{"compound": "reduced-density amorphous InGaZnO₄ (ρ = 5.24 g cm⁻³)", "system": "In atom (bonded to 4 O; to 5 O without the defect; 2.72 Å from the defect) at an O vacancy holding two H (charge +2; as one H on metal and a hydroxyl; the missing O was bonded to 2 In and 2 Zn; nearest metals Zn at 1.9 Å, Zn at 2.0 Å, In at 2.3 Å, In at 2.7 Å and Ga at 3.5 Å)", "method": "LAK on r2SCAN geometries", "remark": "such values missed their lab check, which had only other elements; a learned potential made the glass", "¹¹⁵In NMR quadrupolar coupling parameter C_Q [MHz]": -106}
{"compound": "In-Ga-Zn oxide (amorphous, 3:1:2 metal atomic ratio)", "system": "In atom (bonded to 5 O; 2.65 Å from the defect) at interstitial H (charge -1; as a hydroxyl; nearest metals In at 2.6 Å, In at 2.7 Å, In at 3.0 Å, In at 3.0 Å and In at 3.1 Å)", "method": "DFT-r2SCAN", "remark": "such values missed their lab check, which had only other elements; a learned potential made the glass; the structure isn't a minimum in HSE06; it may ionize in a larger cell; metals trap two of the electrons, and in HSE06 such forms are almost never as stable as charge +1; includes a lasting rearrangement of the glass", "¹¹⁵In NMR quadrupolar coupling parameter C_Q [MHz]": 197, "asymmetry parameter η of the electric field gradient tensor": 0.40}